DFT results

an isolated pair of neutral Ga and Cs atoms (lowest electronic state found) was studied in scalar-relativistic r2SCAN, where its highest occupied orbital energy (0.3 Å apart) equals -2.45 eV, its highest occupied orbital energy (0.35 Å apart) equals -2.60 eV, its highest occupied orbital energy (0.4 Å apart) equals -1.98 eV, its highest occupied orbital energy (0.45 Å apart) equals -3.12 eV, its highest occupied orbital energy (0.5 Å apart) equals -3.98 eV and its highest occupied orbital energy (0.6 Å apart) equals -3.13 eV.

CaPd2P2 in I4/mmm (r2SCAN structure) was studied in r2SCAN + spin-orbit coupling + Boltzmann transport with a constant mean free path (remark: the same calculation in r2SCAN missed its lab check; the mean Hall coefficient's sign depends on the scattering that is assumed), where its ordinary weak-field Hall coefficient at 295 K (negative if electron-like) (field along a) equals 0.020 ×10⁻¹⁰ m³/C, its ordinary weak-field Hall coefficient at 295 K (negative if electron-like) (field along c) equals 0.448 ×10⁻¹⁰ m³/C and its ordinary weak-field Hall coefficient at 295 K (negative if electron-like) (averaged over directions) equals 0.163 ×10⁻¹⁰ m³/C.

Zn and Si co-doped wurtzite AlN (8.33% and 8.33% of cation sites, respectively) ((0001) film at +2% biaxial strain, one quasi-random Al40Zn4Si4N48 cell) was studied in r2SCAN+rVV10, where its mean Born effective charge of N (perpendicular to c) equals -2.54 e and its mean Born effective charge of N (along c) equals -2.71 e.

Within ωB97M-V//ωB97X-D3(BJ), ion-pair production in the gas phase (e + SiF₂(OH)₂ → SiF(OH)₂⁺ + F⁻ + e) (remark: not checked against measurements) is found to have a thermochemical threshold energy at 0 K of 11.04 eV.